## Cd2AsPTe6 (Cm, no. 8)
PET-OMat-S (machine-learned potential) results
remark: doubtful: it includes the strain energy of another functional's geometry
energy of mixing ΔE_mix (reference states: CdPTe3 and CdAsTe3, both in space group C2/m): 1.560 meV/atom